Simulation summary

crystal  system  theory  remark  result
H2* dissociation to 2 H* on Ru(0001) + 1.9 hfac/nm²  1.59 nm² cell, hfac: hexafluoroacetylacetonate  optB88-vdW//rev-vdW-DF2  the same calculation in rev-vdW-DF2 missed its lab check on clean surfaces' barriers  activation energy (Ea) relative to the adsorbed reactant state 0.12 eV; reverse reaction barrier with respect to separately adsorbed products 0.81 eV; transition-state energy referenced to the vapor-phase reactant -0.39 eV
reaction Rh(hfac)(CO)2* → Rh(hfac)(CO)* + CO* on Rh(211) precovered with 1.1 hfac per nm²  1.78 nm² cell, hfac: hexafluoroacetylacetonate  RPBE//rev-vdW-DF2  the reactant is unbound in this method, so this means little  activation energy (Ea) relative to the adsorbed reactant state 0.10 eV
reaction MoH2Cp2* → MoH2(cyclo[CCHCHCHCH])(Cp)* + H* on Mo(321) precovered with 10.8 H per nm²  in-plane cell area 1.67 nm²  rev-vdW-DF2  this method missed its lab check on clean surfaces' barriers; an adsorbate's ring lies on the surface, and has nearly left its metal  activation energy (Ea) relative to the adsorbed reactant state 0.36 eV
loss of one H atom from adsorbed Ir(CH2CHCH2)3 to the Ir(111) surface, leaving Ir(CH2CHCH2)2(CH2CCH2)* and H*, at a NH precoverage of 3.7 per nm²  in-plane cell area 1.61 nm²  r2SCAN+rVV10//rev-vdW-DF2  the same calculation in rev-vdW-DF2 missed its lab check on clean surfaces' barriers; the layer rearranges into a lower form than its reference; counts from the reactant's rearranged layer; the top may be too high, as its layer is in a higher form than the reactant's; the search may have missed a lower arrangement of the layer; the barrier may be too low, as DFT didn't follow the whole path  activation energy (Ea) relative to the adsorbed reactant state 0.23 eV
NiN_ads → Ni_ads + N_ads on Ni2Al3(10-11), Al-terminated  -  RPBE//rev-vdW-DF2  the saddle has no imaginary mode on a rigid slab; the saddle is mainly another motion than the bond's breaking; the top lies below the separated reactants or products  activation energy (Ea) relative to the adsorbed reactant state -0.02 eV
the reaction Al(CH3)3Cl* → Al(CH3)2Cl* + CH3* on Al-terminated NiAl(100)  -  rev-vdW-DF2  this method missed its lab check; a bond is so stretched that an adsorbate may be little more than its pieces  activation energy (Ea) relative to the adsorbed reactant state 0.06 eV